Calculated properties

triclinic AgMoF6 (silver molybdenum fluoride) (space group P-1), (010)-oriented surface, F-terminated, with 2 F beneath, from the bulk band edges
functional: r²SCAN+U
ionization potential: 6.90 eV

orthorhombic CoFeO5P (space group Pnma), (100)-oriented surface, O-terminated, with Fe beneath, from the bulk band edges
functional: r²SCAN+U
ionization potential: 8.19 eV

triclinic Zn3V4P6O24 (space group P-1), (001)-oriented surface, O-terminated, with V, O and P beneath, from the bulk band edges
functional: HSE06
ionization potential: 6.84 eV

cubic Ba6ZrS8 (barium zirconium sulfide) (space group Fm-3m), (210)-oriented surface, terminated by Ba2S2 (out of Ba4S2), with S beneath, from the bulk band edges
functional: r²SCAN+rVV10
ionization potential: 4.97 eV

triclinic Na3ThP3O11 (space group P-1), (001)-oriented surface, terminated by a half-occupied layer of O, with Na beneath, from the bulk band edges
functional: HSE06
ionization potential: 8.29 eV

cubic barium phosphide (space group Ia-3), (110)-oriented surface, Ba2P-terminated, with Ba beneath, from the bulk band edges
functional: HSE06
ionization potential: 3.32 eV

monoclinic C6H6Cl2FeN2S2 (space group C2/c), (201)-oriented surface, H-terminated, with H, C, C (out of CCl), Cl (out of CCl), H, S, N and FeC2 beneath, from the bulk band edges
functional: r²SCAN+rVV10
ionization potential: 3.70 eV

monoclinic CaGe2VO7 (space group C2), (001)-oriented surface, O-terminated, with Ge beneath, from the bulk band edges
functional: r²SCAN+U
ionization potential: 5.62 eV

Zn3BeSe4 (space group I-42m), (001) surface, ending in half a plane of Zn over 2 Se, from the bulk band edges
functional: r2SCAN
ionization potential: 5.60 eV

rhombohedral Be2BO3F (space group R-3c), (10-110)-oriented surface, terminated by a half-occupied layer of F, with O beneath, from the bulk band edges
functional: HSE06
ionization potential: 10.18 eV

tetragonal InCuSiS4 (space group I-4), (110)-oriented surface, S-terminated, with Si beneath, from the bulk band edges
functional: r2SCAN
ionization potential: 6.06 eV

tetragonal In2AgAsS2 (space group I-4m2), (001)-oriented surface, terminated by a half-occupied layer of Ag, with S beneath, from the bulk band edges
functional: r²SCAN+rVV10
ionization potential: 5.39 eV